Computed values

compound; symmetry; system; method; remark; result
clean Si0.25Ge0.75(001)-2×1; -; "band of the Si-Si stretch of SiH3 bonded to Si (mixed with the motion of the slab's own bonds; one mode per cell) at the reacting site after the step SiH4(g) → SiH3* + H* (at the two atoms of one dimer (bare Si and bare Si)), simulation cell of 2.5 nm²"; DFT-PBEsol; the product may have lower forms; harmonic wavenumber 451 cm⁻¹
amorphous InGaZnO4 quenched at 3 K/ps; -; "Zn atom (neighbours O at 1.92, 1.97, 1.97 and 2.12 Å; nearest metal Ga at 2.84 Å; 5.42 Å from the defect) at an O vacancy holding two H (charge +1; as H2; the missing O was bonded to 1 In, 1 Ga and 1 Zn; nearest metals In at 2.1 Å, Zn at 2.4 Å, Zn at 2.9 Å, Ga at 3.0 Å and Ga at 3.2 Å)"; HSE06 on r2SCAN geometries; "not checked against measurements; a learned potential made the glass; it may ionize in a larger cell; the isotropic part lacks core polarization; this form is never the stable one in HSE06"; "contact hyperfine coupling to the Zn-67 nucleus 10.1 MHz; principal value of A(⁶⁷Zn) with the smallest magnitude 9.6 MHz; zinc-67 principal hyperfine parameter A of intermediate magnitude 9.8 MHz; largest-magnitude principal value of the ⁶⁷Zn hyperfine tensor 10.8 MHz"
low quartz (silica); -; H–vacancy complex (H_i–V_O), charge 0, spin 1/2, about C1 symmetry, nucleus: Si with 3 O at 1.62 to 1.64 Å, with the most spin; DD-PBE0 on HSE06 geometries; this charge is never the stable one; ∫(ρ↑ − ρ↓) dV over the atom's Voronoi cell 0.638 electrons
an isolated pair of neutral K and Ni atoms; -; lowest electronic state found, the interaction energy over the bare nuclei's repulsion; scalar-relativistic r2SCAN; not checked against measurements; "ratio of the interatomic potential to the unscreened nuclear Coulomb repulsion at 0.5 Å 0.0661; ratio of the interatomic potential to the unscreened nuclear Coulomb repulsion at 0.6 Å 0.0422; ratio of the interatomic potential to the unscreened nuclear Coulomb repulsion at 0.7 Å 0.0268; ratio of the interatomic potential to the unscreened nuclear Coulomb repulsion at 0.8 Å 0.0176; ratio of the interatomic potential to the unscreened nuclear Coulomb repulsion at 0.9 Å 0.0120; ratio of the interatomic potential to the unscreened nuclear Coulomb repulsion at 1 Å 0.00825"
Pca2₁ HfO2 with 3.12% Sn on the cation sites; -; zero stress, one Hf31SnO64 special quasirandom structure (SQS); DFT-HSE06; not checked against measurements; "Hill bulk modulus, BH 209 GPa; isotropic aggregate shear modulus, (GV + GR)/2 116 GPa"
reaction Ru(CH2CHCHCH2)(PhEt)(g) + 5 H2(g) → Ru(s) + PhEt(g) + 4 CH4(g); -; PhEt: ethylbenzene; ωB97M(2) with measured sublimation enthalpies; the same calculation in ωB97M-V missed its lab check; ΔrH(298 K) -4.64 eV
monoclinic hafnia; P21/c, no. 14; Ti–N complex (Ti_Hf–N_O), lowest-energy configuration for each charge state; DD-r2SCAN; not checked against measurements; "defect relaxation volume in charge state -1 at EF = E_VBM -1.8 Å3; ΔV_rel (q = -1, EF = EC) -3.1 Å3; linear strain dependence of the formation energy under in-plane biaxial tension on (001), defect charge -1, Fermi level pinned at the valence band edge 72 meV/%; strain sensitivity of the charged-state formation energy at the VBM, q = -1, uniaxial tensile stress along [100], signed per unit tensile strain -25 meV/%"
Si (silicon); -; Os interstitial, charge +1, spin 1/2, about D2d symmetry, nucleus: Si with 4 Si at 2.33 to 2.39 Å and 1 Os at 2.46 Å, 2.46 Å from the atom with the most spin, mean of 4 alike; DFT-HSE06; sensitive to the k-mesh; "∫(ρ↑ − ρ↓) dV over the atom's Voronoi cell 0.072 electrons; Ns↑ − Ns↓ in the atom's PAW sphere 0.002 electrons; p-projected spin magnetization within the atom's PAW sphere 0.029 electrons; integrated d spin density inside the atomic PAW sphere -0.001 electrons"